DFT results

Within BEEF-vdW on rev-vdW-DF2 geometries, an ordered monolayer of the amine C8H19N (R-NH2 → RNH2*, R = octyl) on bare Ag(111) substrate (4.63 molecules per nm², 1 per cell) (remark: not checked against measurements) is found to have a reaction energy per molecule relative to the uncoated surface and gas-phase molecules (negative = favorable) of -0.69 eV and a bare-surface work function Φ0 of 4.64 eV. An ordered monolayer of the thiol C6H6S (R-SH → RS* + H*, R = phenyl, H* on a surface anion) on bare hexagonal La2O3(0001) (3.74 molecules per nm², 2 per cell) was studied in BEEF-vdW on rev-vdW-DF2 geometries (remark: not checked against measurements; includes a rearrangement of the surface), where its reaction energy per molecule relative to the uncoated surface and gas-phase molecules (negative = favorable) equals -1.42 eV. An ordered monolayer of the phosphonic acid C10H6F17O3P (R-PO(OH)2 → RPO3H* + ½ H2, R = 1H,1H,2H,2H-perfluorodecyl) on bare Pt(111) (3 molecules per nm², 1 per cell) was studied in BEEF-vdW on rev-vdW-DF2 geometries (remark: not checked against measurements), where its reaction energy per molecule relative to the uncoated surface and gas-phase molecules (negative = favorable) equals -1.12 eV and its bare-surface work function Φ0 equals 5.92 eV. Within rev-vdW-DF2, an ordered monolayer of the phosphonic acid C4H11O3P (R-PO(OH)2 → RPO3H* + H*, R = butyl, H* on a surface anion) on bare MgO(100) (4.55 molecules per nm², 2 per cell) (remark: not checked against measurements; protons moved, so the layer isn't quite the equation's product; the molecules pull a cation off the surface, and may etch it) is found to have a reaction energy per molecule relative to the uncoated surface and gas-phase molecules (negative = favorable) of -2.81 eV and an area-normalized reaction energy with respect to the uncoated substrate and the vapor (negative values favorable) of -12.8 eV/nm². An ordered monolayer of the amine C10H6F17N (R-NH2 → RNH2*, R = 1H,1H,2H,2H-perfluorodecyl) on bare Ir(111) substrate (2.24 molecules per nm², 1 per cell) was studied in BEEF-vdW on rev-vdW-DF2 geometries (remark: not checked against measurements; a thicker slab probably binds a little more strongly), where its reaction energy per molecule relative to the uncoated surface and gas-phase molecules (negative = favorable) equals -1.70 eV. Within rev-vdW-DF2, an ordered monolayer of the amine C18H39N (R-NH2 → RNH2*, R = octadecyl) on bare Rh(111) substrate (5.36 molecules per nm², 1 per cell) (remark: not checked against measurements) is found to have a reaction energy per molecule relative to the uncoated surface and gas-phase molecules (negative = favorable) of -2.34 eV, an area-normalized reaction energy with respect to the uncoated substrate and the vapor (negative values favorable) of -12.5 eV/nm² and a bare-surface work function Φ0 of 5.46 eV. An ordered monolayer of the thiol C7H8S (R-SH → RS* + H*, R = benzyl, H* on a surface anion) on bare monoclinic WO3(001) (1.84 molecules per nm², 1 per cell) was studied in BEEF-vdW on rev-vdW-DF2 geometries (remark: not checked against measurements; protons moved, so the layer isn't quite the equation's product), where its reaction energy per molecule relative to the uncoated surface and gas-phase molecules (negative = favorable) equals -0.79 eV. Within BEEF-vdW on rev-vdW-DF2 geometries, an ordered monolayer of the silanetriol C18H40O3Si (O-H* + R-Si(OH)3 → O-Si(OH)2R* + H2O, R = octadecyl) on hydroxylated wurtzite ZnO(0001), with 5.6 bridging OH per nm² (3.7 molecules per nm², 2 per cell) (remark: not checked against measurements; the polar slab has an unscreened field; the silanes aren't cross-linked; protons moved, so the layer isn't quite the equation's product; includes a rearrangement of the surface) is found to have a reaction energy per molecule relative to the uncoated surface and gas-phase molecules (negative = favorable) of -2.26 eV.